| formula | case | method | remark | ¹⁷O quadrupole coupling constant (C_Q) [MHz] |
|---|---|---|---|---|
| a-InGaZnO4 obtained at a quenching rate of 3 K ps⁻¹ | O atom (bonded to 2 In and 1 Ga; 3.86 Å from the defect) at interstitial H (charge -1; as a hydroxyl; nearest metals Ga at 2.4 Å, Zn at 2.6 Å, Ga at 2.6 Å, In at 2.7 Å and In at 2.9 Å) | HSE06 on r²SCAN geometries | such values missed their lab check; a learned potential made the glass; metals trap two of the electrons, and in HSE06 such forms are almost never as stable as charge +1; includes a lasting rearrangement of the glass | 5.52 |